First-principles data

Q: What does PET-OMAD-S (machine-learned potential) give for TaP (space group I41md) (under uniaxial strain of -1.6% in the [100] direction)?
A: The frequency of the lowest Γ-point optical mode (negative values denote imaginary frequencies) is 133.6 1/cm.